Simulation summary

With HSE06@PBE, we obtain for a sheet of MoSTe (-2% uniaxial strain along a shortest lattice vector) (remark: doubtful) a conduction band minimum below the vacuum level of 4.50 eV.
Calculations on a nanosheet of GeSb2SeTe3 (both in-plane lattice constants changed by +2.4%) with r²SCAN (remark: doubtful) yield a conduction band minimum below the vacuum level of 5.12 eV.